Relaxed structures from a DFT study of Al(CH3CH(CH2)CH3)3 adsorbed on Al-terminated RuAl(100) precovered with 1.9 acac per nm²

They can include metastable forms and reference structures, such as a clean host or a free molecule. Learned potentials proposed many of the starting structures, and made any amorphous part.

A slab (Al73C27H48O6Ru54), relaxed in rev-vdW-DF2 with the first 72 atoms held:
208
Lattice="12.6974 0 0 0 12.6974 0 0 0 32.5" pbc="T T F"
Al 0 0 6
Al 4.233 0 6
Al 8.465 0 6
Al 2.116 2.116 6
Al 6.349 2.116 6
Al 10.581 2.116 6
Al 0 4.233 6
Al 4.233 4.233 6
Al 8.465 4.233 6
Al 2.116 6.349 6
Al 6.349 6.349 6
Al 10.581 6.349 6
Al 0 8.465 6
Al 4.233 8.465 6
Al 8.465 8.465 6
Al 2.116 10.581 6
Al 6.349 10.581 6
Al 10.581 10.581 6
Ru 2.116 0 7.496
Ru 6.349 0 7.496
Ru 10.581 0 7.496
Ru 0 2.116 7.496
Ru 4.233 2.116 7.496
Ru 8.465 2.116 7.496
Ru 2.116 4.233 7.496
Ru 6.349 4.233 7.496
Ru 10.581 4.233 7.496
Ru 0 6.349 7.496
Ru 4.233 6.349 7.496
Ru 8.465 6.349 7.496
Ru 2.116 8.465 7.496
Ru 6.349 8.465 7.496
Ru 10.581 8.465 7.496
Ru 0 10.581 7.496
Ru 4.233 10.581 7.496
Ru 8.465 10.581 7.496
Al 0 0 8.993
Al 4.233 0 8.993
Al 8.465 0 8.993
Al 2.116 2.116 8.993
Al 6.349 2.116 8.993
Al 10.581 2.116 8.993
Al 0 4.233 8.993
Al 4.233 4.233 8.993
Al 8.465 4.233 8.993
Al 2.116 6.349 8.993
Al 6.349 6.349 8.993
Al 10.581 6.349 8.993
Al 0 8.465 8.993
Al 4.233 8.465 8.993
Al 8.465 8.465 8.993
Al 2.116 10.581 8.993
Al 6.349 10.581 8.993
Al 10.581 10.581 8.993
Ru 2.116 0 10.489
Ru 6.349 0 10.489
Ru 10.581 0 10.489
Ru 0 2.116 10.489
Ru 4.233 2.116 10.489
Ru 8.465 2.116 10.489
Ru 2.116 4.233 10.489
Ru 6.349 4.233 10.489
Ru 10.581 4.233 10.489
Ru 0 6.349 10.489
Ru 4.233 6.349 10.489
Ru 8.465 6.349 10.489
Ru 2.116 8.465 10.489
Ru 6.349 8.465 10.489
Ru 10.581 8.465 10.489
Ru 0 10.581 10.489
Ru 4.233 10.581 10.489
Ru 8.465 10.581 10.489
Al 2.125 6.333 11.941
Al 4.236 8.462 11.941
Al 6.36 10.557 11.944
Al 8.476 12.673 11.944
Al 0.021 0.005 12.01
Al 4.183 0.017 11.968
Al 2.129 2.081 12.017
Al 6.323 2.137 11.953
Al 10.628 2.121 11.954
Al 4.24 4.221 11.966
Al 12.689 4.215 11.972
Al 8.459 4.274 11.967
Al 6.366 6.338 11.982
Al 10.559 6.351 11.968
Al 8.464 8.468 11.989
Al 12.68 8.482 11.96
Al 2.099 10.613 11.97
Al 10.578 10.58 11.966
Ru 8.475 2.141 13.391
Ru 6.352 12.693 13.421
Ru 10.54 0.009 13.533
Ru 2.101 4.215 13.522
Ru 10.558 4.262 13.522
Ru 4.257 6.353 13.497
Ru 12.674 6.355 13.452
Ru 2.087 8.441 13.489
Ru 10.565 8.443 13.518
Ru 6.365 8.451 13.519
Ru 4.22 10.589 13.47
Ru 12.689 10.57 13.545
Ru 0.036 2.135 13.566
Ru 4.253 2.11 13.564
Ru 6.383 4.222 13.565
Ru 8.471 6.352 13.562
Ru 8.451 10.589 13.571
Ru 2.111 0.018 13.901
Al 10.582 2.153 14.724
Al 4.252 4.251 14.744
Al 2.109 6.329 14.715
Al 4.23 8.473 14.716
Al 6.321 10.572 14.746
Al 8.394 0.082 14.826
Al 6.434 2.078 14.832
Al 2.115 10.462 14.771
Al 10.572 10.554 14.757
Al 4.361 12.683 14.788
Al 12.568 0.013 14.854
Al 8.472 4.216 14.947
Al 12.672 4.304 14.877
Al 6.366 6.346 14.917
Al 10.576 6.359 14.949
Al 12.662 8.41 14.879
Al 2.162 2.259 15.027
Al 8.465 8.447 14.955
O 7.477 1.186 16.328
Al 2.012 0.118 16.576
O 12.527 4.548 16.734
O 6.464 6.575 16.727
O 12.625 8.144 16.741
O 8.319 4.027 16.766
O 8.642 8.54 16.802
H 11.923 12.379 16.751
H 3.264 4.154 17.016
C 10.95 6.361 17.044
H 1.077 2.828 17.146
C 2.069 2.349 17.182
H 4.842 2.188 17.341
C 11.562 5.073 17.414
H 3.906 7.285 17.415
C 0.129 12.454 17.41
C 11.906 7.426 17.511
H 1.79 9.823 17.481
H 4.441 12.52 17.518
H 10.023 6.482 17.63
H 4.263 10.16 17.58
C 7.597 1.205 17.657
C 6.025 7.304 17.698
H 0.213 11.402 17.743
C 3.063 3.368 17.782
H 8.323 11.905 17.82
H 10.255 0.628 17.944
C 3.45 12.145 17.853
H 1.931 1.63 18.015
C 7.956 3.694 17.959
C 8.092 8.709 17.953
H 6.583 12.065 18.059
C 4.395 2.745 18.179
C 4.644 6.989 18.188
H 12.456 1.694 18.313
H 10.581 3.378 18.262
H 4.535 5.901 18.302
C 6.801 8.284 18.324
C 3.63 10.685 18.324
C 7.552 12.548 18.28
C 7.723 2.369 18.396
C 2.32 9.908 18.445
H 5.116 3.515 18.491
H 9.661 10.075 18.496
C 12.334 0.632 18.589
C 11.125 4.278 18.604
H 8.308 5.71 18.636
H 1.547 4.664 18.672
H 3.246 0.06 18.754
C 10.845 0.408 18.848
H 2.494 8.881 18.801
H 4.27 2.045 19.021
C 2.426 4.081 18.985
C 7.794 4.8 18.968
C 12.15 7.621 18.98
C 8.947 9.397 18.985
H 6.728 5.056 19.084
H 4.394 7.494 19.128
H 10.656 12.056 19.132
H 12.009 3.919 19.157
H 12.194 8.697 19.217
H 1.638 10.397 19.16
H 10.475 4.843 19.28
H 0.441 7.202 19.253
H 6.415 8.688 19.26
H 7.712 12.575 19.366
H 7.63 2.249 19.479
H 3.135 4.762 19.483
H 9.532 8.644 19.54
H 11.39 7.128 19.597
H 5.333 11.152 19.633
H 10.466 1.053 19.659
H 2.098 3.339 19.733
H 8.342 9.947 19.719
C 4.352 10.657 19.68
H 1.499 0.557 19.77
C 0.419 0.383 19.881
H 8.16 4.494 19.961
H 4.503 9.628 20.046
H 0.288 12.037 20.214
H 3.746 11.188 20.435
H 0.055 1.04 20.688
